DFT results

With GGA-PBEsol, we obtain for MgRhCuGa (#47) an average DOS within approximately ±0.2 eV of the Fermi level of 0.464 states/eV per atom, a Fermi velocity averaged over the Fermi surface of 5.603 10⁵ m/s, a Drude plasma energy ħω_p averaged over directions of 6.222 eV and a ⟨ρλ⟩ (orientational average) of 8.839 10⁻¹⁶ Ω m².

Calculations on ZrSeTe (P63mc) with optB88-vdW yield an average DOS within approximately ±0.2 eV of the Fermi level of 0.251 states/eV per atom.

With r2SCAN+D3(BJ), we obtain for AgIr2CuAl4 (P4mm) an average DOS within approximately ±0.2 eV of the Fermi level of 0.243 states/eV per atom.

Calculations on BaAg2As2 (P4/mmm) with PBEsol+SOC yield an average DOS within approximately ±0.2 eV of the Fermi level of 0.395 states/eV per atom.

Calculations on TaNbWSi6 (P2) with r²SCAN yield an average DOS within approximately ±0.2 eV of the Fermi level of 0.267 states/eV per atom.

With DFT-LDA, we obtain for MgSn2 (#15) an average DOS within approximately ±0.2 eV of the Fermi level of 0.468 states/eV per atom.

With r²SCAN, we obtain for In2BNSb2 (#8) an average DOS within approximately ±0.2 eV of the Fermi level of 0.159 states/eV per atom.

Calculations on MnRh (#221) with GW (G0W0 from PBEsol) yield an average DOS within approximately ±0.2 eV of the Fermi level of 0.799 states/eV per atom and a spin polarization near EF of 82.55 %.

With r2SCAN+SOC, we obtain for PdPtSi (#216) an average DOS within approximately ±0.2 eV of the Fermi level of 0.447 states/eV per atom.

Calculations on CrB-type CaSi (Cmcm) (-1% uniaxial strain along [100]) with TPSS yield an average DOS within approximately ±0.2 eV of the Fermi level of 0.467 states/eV per atom, a Fermi velocity averaged over the Fermi surface of 3.835 10⁵ m/s, an energy relative to the unstrained structure of 0.738 meV/atom and an applied uniaxial stress (σ > 0 for tension) of -0.857 GPa.

With r²SCAN, we obtain for LaIrBiO6 (#149) an average DOS within approximately ±0.2 eV of the Fermi level of 0.355 states/eV per atom, a spin polarization near EF of -96.33 % and a largest local spin magnetic moment μ_spin of 0.559 μ_B.

With GGA-PBEsol, we obtain for Hf3NbN4 (#47) an average DOS within approximately ±0.2 eV of the Fermi level of 0.315 states/eV per atom, a G_VRH of 166.7 GPa, a VRH-averaged elastic modulus E of 420.3 GPa, a Poisson's ratio (Hill) of 0.260, an isotropic aggregate VP of 6.367 km s⁻¹ and an isotropic aggregate VS of 3.624 km s⁻¹.

Calculations on Ru2PtAl3 (#65) (at 4.5 GPa) with SCAN yield an average DOS within approximately ±0.2 eV of the Fermi level of 0.242 states/eV per atom.

Calculations on Pd7Al (#225) (on the lattice of Ag7Al) with vdW-DF3-opt1 yield an average DOS within approximately ±0.2 eV of the Fermi level of 1.558 states/eV per atom.

With GGA-PBEsol, we obtain for NiAu2CuSn2 (#71) an average DOS within approximately ±0.2 eV of the Fermi level of 0.431 states/eV per atom.

With LAK, we obtain for Ni3CuAl4 (#123) an average DOS within approximately ±0.2 eV of the Fermi level of 0.314 states/eV per atom.

Calculations on SrCuO2 (#63) (at 5 GPa) with r²SCAN yield an average DOS within approximately ±0.2 eV of the Fermi level of 0.165 states/eV per atom.

Calculations on Sn2TiTe6 (C2/m) with vdW-DF2 yield an average DOS within approximately ±0.2 eV of the Fermi level of 0.796 states/eV per atom.

With r²SCAN, we obtain for SrAu2ZnGa (I-4m2) an average DOS within approximately ±0.2 eV of the Fermi level of 0.436 states/eV per atom, a Drude plasma energy ħω_p averaged over directions of 5.589 eV, an intraband plasma energy for polarisation parallel to the basal plane of 6.247 eV, a free-carrier plasma energy in the c direction of 3.959 eV, a ⟨ρλ⟩ (orientational average) of 12.98 10⁻¹⁶ Ω m² and a ρ0λ within the basal plane of 10.14 10⁻¹⁶ Ω m².

With HSE, we obtain for HfAu2Zn (#225) an average DOS within approximately ±0.2 eV of the Fermi level of 0.351 states/eV per atom and a Fermi velocity averaged over the Fermi surface of 8.472 10⁵ m/s.

Calculations on Sc3PtZn2 (P-3m1) with optB86b-vdW yield an average DOS within approximately ±0.2 eV of the Fermi level of 0.698 states/eV per atom.

Calculations on Zr2CuZn (#123) (on the lattice of Zr2AuZn) with r²SCAN yield an average DOS within approximately ±0.2 eV of the Fermi level of 1.104 states/eV per atom and a Fermi velocity averaged over the Fermi surface of 3.179 10⁵ m/s.

Calculations on Ba2Sb (#225) with TM yield an average DOS within approximately ±0.2 eV of the Fermi level of 0.860 states/eV per atom and a Fermi velocity averaged over the Fermi surface of 3.221 10⁵ m/s.

With GGA-PBEsol, we obtain for Cr2CuRuNi2Ga2 (#21) (remark: not the ground state) an average DOS within approximately ±0.2 eV of the Fermi level of 0.805 states/eV per atom, a spin polarization near EF of 26.05 %, a G_VRH of 67.43 GPa, a VRH-averaged elastic modulus E of 180.4 GPa, a largest local spin magnetic moment μ_spin of 2.056 μ_B and a Poisson's ratio (Hill) of 0.338.

With GGA-PBEsol, we obtain for Zr3Mo (Cmmm) (on the lattice of Ta3Mo) an average DOS within approximately ±0.2 eV of the Fermi level of 1.074 states/eV per atom.

With r²SCAN, we obtain for Ta3TiC2Sn2 (P3m1) (remark: doubtful: the average over energy may be far from the value at the Fermi level itself, and can even change the other way) an average DOS within approximately ±0.2 eV of the Fermi level of 0.429 states/eV per atom.

Calculations on VIr2Zn (#123) (at 2 GPa) with HSE yield an average DOS within approximately ±0.2 eV of the Fermi level of 0.483 states/eV per atom and a Fermi velocity averaged over the Fermi surface of 6.132 10⁵ m/s.

Calculations on CaPtLi2 (P4/mmm) (on the lattice of CaPtAu2) with GGA-PBEsol yield an average DOS within approximately ±0.2 eV of the Fermi level of 0.327 states/eV per atom, a Drude plasma energy ħω_p averaged over directions of 4.759 eV, an intraband plasma energy for polarisation parallel to the basal plane of 4.057 eV, a free-carrier plasma energy in the c direction of 5.919 eV, a ⟨ρλ⟩ (orientational average) of 15.31 10⁻¹⁶ Ω m² and a ρ0λ within the basal plane of 22.49 10⁻¹⁶ Ω m².

Calculations on YScPd2 (#225) with HSE yield an average DOS within approximately ±0.2 eV of the Fermi level of 0.537 states/eV per atom, a Fermi velocity averaged over the Fermi surface of 7.499 10⁵ m/s, a G_VRH of 27.84 GPa, a VRH-averaged elastic modulus E of 76.57 GPa, a C11 of 153.8 GPa and a C12 of 76.22 GPa.

With GGA-PBEsol, we obtain for TiNbAl (#194) (+2.4% shear strain between [11-20] and [1-100]) an average DOS within approximately ±0.2 eV of the Fermi level of 0.467 states/eV per atom, an energy relative to the unstrained structure of 2.298 meV/atom and a τ of 1.885 GPa.

Calculations on PbSi4C (#44) (-3.6% uniaxial strain along [010]) with HISS yield an average DOS within approximately ±0.2 eV of the Fermi level of 0.181 states/eV per atom, an energy relative to the unstrained structure of -9.311 meV/atom and an applied uniaxial stress (σ > 0 for tension) of -4.319 GPa.

With GGA-PBEsol, we obtain for Zr2InN (#160) an average DOS within approximately ±0.2 eV of the Fermi level of 0.440 states/eV per atom and a Fermi velocity averaged over the Fermi surface of 3.832 10⁵ m/s.